[r2SCAN meta-GGA] hafnium(IV) carbide in Fm-3m, No. 225, platinum replacing hafnium (PtHf), Δμ_i ≤ 0 and vacancy E_f ≥ 0 as the only bounds on the rich limits, no limits from other compounds (remark: not checked against measurements): solution energy of Pt under Hf-rich conditions, relative to bulk Pt = 4.40 eV, solution energy of Pt under C-rich conditions, relative to bulk Pt = 2.96 eV
[HSE06 hybrid DFT] aluminium nitride, hydrogen–boron defect pair (H_i–B_Al), charge 0, spin 1/2, about Cs symmetry, nucleus: B with 3 N at 1.60 Å and 2 Al at 2.45 to 2.46 Å, part of the defect and with the most spin (remark: this charge is never the stable one; in a test radical the isotropic part was over 25% off the all-electron value): smallest-magnitude principal value of the ¹¹B hyperfine tensor = 85.7 MHz, principal ¹¹B hyperfine coupling constant with the second-largest absolute value = 85.8 MHz, ¹¹B hyperfine tensor eigenvalue of largest magnitude = 193 MHz, core spin-polarisation contribution to the ¹¹B Fermi contact term = -48.8 MHz